DFT results

Compound; Symmetry; System; Functional; Remark; Result
amorphous InGaZnO4 with 6.9 OH per nm²; -; "surface Ga atom (bonded to 4 O; 4.7 Å below the adsorbate-free surface's top heavy atom) beside the adsorbed product of the step O-Mg(C5H5)* + H2O → O-Mg(OH)* + CpH (earlier: MgCp2 binds at O-H and loses Cp as CpH), coverage 0.86 per nm²"; PBEsol ΔSCF on r2SCAN+rVV10 geometries; "its lab check passed, but had no case like this; one small patch, and a learned potential made the glass; the surface is metastable, as it has a lower form; the product may have lower forms"; Ga 2p3/2 relative binding energy (substrate line set to zero) -0.19 eV
a-HfO2 slab with 6.7 surface OH per nm²; -; "reaction Ru(tmm)(CO)3 → Ru(tmm)(CO)2* + CO (Ru(tmm)(CO)3 = tricarbonyl(trimethylenemethane)ruthenium) at a full inhibitor layer of (dimethylamino)trimethylsilane (bound by SiMe3(NMe2) + H* → SiC3H9* + C2H7N; 2.5 per nm²), lateral cell area: 1.19 nm²"; rev-vdW-DF2//r2SCAN+rVV10; "not checked against measurements; a higher saddle may lie on the way; an unconfirmed saddle; one patch of a glass that a learned potential made"; "TS energy relative to separated reactants 2.47 eV; transition-state energy relative to the adsorbed state 3.03 eV; E_TS(inhibited) − E_TS(uninhibited), each at its best site 1.58 eV"
TiSi2; Fddd; C54 structure, axes b < a < c, in biaxial tension in (001), equal strains in the plane, free along its normal; r2SCAN; -; "in-plane Cauchy stress (σ_1 + σ_2)/2 under 12% biaxial strain 19.5 GPa; in-plane Cauchy stress (σ_1 + σ_2)/2 under 14% biaxial strain 20.3 GPa; in-plane Cauchy stress (σ_1 + σ_2)/2 under 16% biaxial strain 20.7 GPa; in-plane Cauchy stress (σ_1 + σ_2)/2 under 18% biaxial strain 20.7 GPa; in-plane Cauchy stress (σ_1 + σ_2)/2 under 20% biaxial strain 20.6 GPa; in-plane Cauchy stress (σ_1 + σ_2)/2 under 22% biaxial strain 20.2 GPa"
the reaction CHC* → C2* + H* on Si-terminated ZrSi2(021) (axes c < a < b); -; -; optB88-vdW//rev-vdW-DF2; the same calculation in rev-vdW-DF2 missed its lab check; energy barrier for the surface reaction from the adsorbed initial state 1.27 eV
regular Si-Si bond with added 2 H near the interface of Si4O5N2 on Si(001); -; d_int = 1.0 Å (in Si, from interface #1); HSE06; one site in one model; net magnetic moment (spin only) in charge state 0 0.00 μ_B
F_O defect in a-In-Ga-Zn-O with a cation ratio of In:Ga:Zn = 2:1:2; -; site: O, original coordination: 2 Ga (1.82, 1.85 Å) + 1 Zn (1.98 Å), Fermi level: CBM, reference states: ½F2 and ½O2; HSE06 (relaxed in HSE06); "a learned potential made the glass; not checked against measurements; one site in one model; includes a lasting rearrangement of the glass"; charged-state formation energy (q = -1) 0.91 eV
unmodified molybdenum (110); -; ordered monolayer of the sulfonic acid C8H18O3S (R-SO3H → RSO3* + ½ H2, R = octyl); r2SCAN+rVV10 on rev-vdW-DF2 geometries; "not checked against measurements; a small difference, which magnifies errors"; "reaction energy per additional molecule as coverage goes from 3.58 to 4.09 nm⁻² (negative if favourable) -3.7 eV; reaction energy per additional molecule as coverage goes from 4.09 to 4.77 nm⁻² (negative if favourable) -3.9 eV"
beta-Si3N4; -; substitutional As on the Si site, charge 0, spin 1/2, about Cs symmetry, nucleus: N with 2 Si at 1.75 Å and 1 As at 1.85 Å, 1.85 Å from the atom with the most spin; DD-PBE0 on HSE06 geometries; this charge is never the stable one; "isotropic ¹⁴N hfcc 8.38 MHz; b(¹⁴N) in A∥ = a + 2b 1.56 MHz; ¹⁴N nuclear quadrupole coupling constant -3.35 MHz; Voronoi spin population of the atom 0.027 electrons"
N dangling bond (back-bonded to two Si) near the nitrided SiO2/Si(110) interface; -; 0.3 Å into the amorphous SiO2 from interface 2, total charge 0, reaction: N• + H2 → N-H + H; RPBE + transition-state theory with a kT/h prefactor; "one path at one site in one model; the released atom ends up bonded, not free; not checked against measurements"; "decadic logarithm of the forward rate constant in 1/s, corrected for zero-point energy, at 125 °C 5.0; decadic logarithm of the forward rate constant in 1/s, corrected for zero-point energy, at 400 °C 8.5; log10 k_r (s⁻¹, ZPE-corrected, T = 125 °C) -5.8; log10 k_r (s⁻¹, ZPE-corrected, T = 400 °C) 2.1"
the reaction IrH(PF3)2* → Ir(PF3)2* + H* on Al/Ir-terminated IrAl(110); -; -; harmonic transition-state theory on RPBE//rev-vdW-DF2; -; "log10(k_f/s⁻¹) at 200 °C 11.4; log10(k_f/s⁻¹) at 300 °C 11.7; log10(k_f/s⁻¹) at 400 °C 11.9; base-10 logarithm of the per-site reverse rate constant in s⁻¹ at 300 °C and unit coverages 9.8"
reaction Cu(hfac)2* → Cu(hfac)* + hfac* on Al-terminated θ-CuAl2(001) precovered with 3.8 CH3 per nm²; -; 1.83 nm² cell, hfac: hexafluoroacetylacetonate; harmonic transition-state theory on RPBE//rev-vdW-DF2; "the surface itself rearranges; it may split as it lands; the saddle has no imaginary mode on a rigid slab; the search may have missed a lower arrangement of the layer; may be too fast, as any rise to the separated fragments isn't counted"; "log10(k_f/s⁻¹) at 200 °C 10.8; log10(k_f/s⁻¹) at 300 °C 11.1; log10(k_f/s⁻¹) at 400 °C 11.3"
single H atom bound to the Co/Si-terminated CoSi(100) slab already carrying 13.7 extra Si adatoms per nm²; -; simulation cell of 1.17 nm² in the surface plane; rev-vdW-DF2; -; "q_Bader(ads) -0.62 e; change in work function due to adsorption 0.02 eV; highest-frequency harmonic mode of the adsorbate 2039 cm^-1"
amorphous multicomponent oxide with In, Ga and Zn cations in a mole ratio of 1:1:2; -; "O atom (bonded to 1 In and 2 Ga; 3.17 Å from the defect) at interstitial H (charge +1; as a hydroxyl; nearest metals In at 2.5 Å, Zn at 2.5 Å, In at 2.7 Å, In at 2.7 Å and Zn at 2.7 Å)"; r2SCAN; "not checked against measurements; a learned potential made the glass; without the cell's charged background, about 0.2 eV higher per unit of positive charge; with the core hole its sign may differ"; "initial-state chemical shift of the O 1s binding energy from its mean in the defect-free film 0.15 eV; defect-induced initial-state shift in the O 1s binding energy of the same atom 0.08 eV"
Zr substituting for Ni at the Σ5 (210)[001] symmetric tilt grain boundary in CsCl-type NiAl; -; substituting for Ni 0.5 Å from the boundary plane, one solute atom per 0.73 nm²; r2SCAN; "not checked against measurements; the solute has traded sites with a host atom; the solute relaxes over 1 Å off that site"; solute segregation energy, referenced to a substitutional site in bulk NiAl (negative values favour segregation) -2.91 eV
zinc-blende Ge0.5Si0.5; -; substitutional Sn on the Ge site, ordered structure, neutral charge state; r2SCAN; -; Sn off-site displacement Δr 0.00 Å
w-CoO(0001) with a bridging OH density of 5.7 × 10¹⁴ cm⁻² (Co native oxide model); -; "reaction MoCl5 → MoCl4* + Cl* at a full inhibitor layer of acetic acid (bound by AcOH + OH* → C2H3O2* + H2O; 5.7 per nm²), lateral cell area: 1.40 nm²"; HSE06-D3(BJ)//r2SCAN+rVV10; "not checked against measurements; a higher saddle may lie on the way; from a constrained structure, not a true saddle; its electronic state is in doubt; the adsorbed precursor is ionized, so this holds only at about one per cell; the constraint may raise the top"; transition-state energy relative to the adsorbed state 2.83 eV
Cl-terminated Si(111); -; "reaction GeH4(g) + Cl* → GeH3* + HCl(g) (exchange with a surface group; the two bonds swap partners) at a surface Si atom, periodic cell with a 1.15 nm² cross section"; r2SCAN+rVV10; its k-points omit Γ, so the gap may be too wide; "vacuum-aligned highest occupied eigenvalue of the initial slab -6.01 eV; energy of the slab's lowest unoccupied state relative to the vacuum level before reaction -4.82 eV; E_HOMO − E_vac of the slab after the reaction step with any gaseous product removed -5.83 eV"
methylated a-SiO2 (SiOCH model) with 2.8 Si-CH3 and 1.4 OH per nm²; -; reaction OH* + nPrCOOH → C4H7O2* + H2O (nPrCOOH = butanoic acid), 1.45 nm² supercell, gas pressure 10 Pa; transition-state theory on r2SCAN+rVV10; "this method missed its lab check on sticking probabilities; one patch of a glass that a learned potential made; the slab may have a lower form"; "Arrhenius activation energy of the reaction from the adsorbed state at 250 °C 0.74 eV; log10(A / s⁻¹) for the reaction from the adsorbed state at 250 °C 12.1; log10 of the rate constant from the adsorbed state in s⁻¹ at 250 °C 5.0; base-10 logarithm of the reverse rate coefficient in s⁻¹ at 250 °C 8.7; log10 of the reactive uptake coefficient at 250 °C -4.6"
the reaction SiCl2F2* → SiCl2F* + F* on Si-terminated Mo5Si3(110); -; -; RPBE//rev-vdW-DF2; -; apparent activation energy relative to the gas-phase reactant 1.37 eV
pristine TiN(100); -; ordered monolayer of the thiol C2H6S (R-SH → RS* + ½ H2, R = ethyl); rev-vdW-DF2; this kind of calculation missed its lab check; surface coverage that minimizes the energy per molecule (out of 3.2, 3.74 and 4.48) 4.48 molecules/nm²
gas-phase reaction ZnEt2 + H2O → ZnEt(OH) + C2H6; -; -; ωB97M(2)//PBE0-D3(BJ); "not checked against measurements; the barrier from the reactants' complex may be much higher"; single-step enthalpy of the transition state relative to separated reactants at 298 K 77.1 kJ mol⁻¹
aqueous [Hf(C2H3O2)(OH)4(H2O)]⁻; -; "octahedral, singlet, ligand bound by 1 carboxyl O; ligand, in any protonation state: acetate"; ωB97M-V/SMD//B3LYP-D4 with no outer waters; -; "Hf charge in Knizia's intrinsic atomic orbital scheme 1.67 e; intrinsic atomic orbital charge on the acetate ligand -0.62 e; average OH ligand charge (IAO) -0.53 e; OH2 ligand group charge from intrinsic atomic orbital analysis 0.07 e; q_IAO(most positive H) 0.420 e"
the aqueous cleavage of the Si-Ge bond of SiH(GeH3)2-GeH3 (a cluster model of SiGe) by water; -; 3 further explicit waters, in pure water, associative path; ωB97M-V/SMD//B3LYP-D4; "this method missed its lab check; the change with temperature is unreliable; ωB97M-V's barriers for Ge and SiGe are far above those from measured etch rates"; "Gibbs free energy barrier at 80 °C (largest rise from the reactants or any preceding minimum) 128.7 kJ mol⁻¹; log₁₀(k_TST/s⁻¹) per bond (pure H₂O, 80 °C) -6.2; Gibbs free energy barrier at 160 °C (largest rise from the reactants or any preceding minimum) 142.7 kJ mol⁻¹; log₁₀(k_TST/s⁻¹) per bond (pure H₂O, 160 °C) -4.3"
gas-phase dissociative ionization e⁻ + ZrCl3(NHMe) → ZrCl2(NHMe) + Cl⁺ + 2 e⁻; -; -; CCSD(T)//ωB97X-D3(BJ); not checked against measurements; thermochemical threshold E_th(0 K) 17.89 eV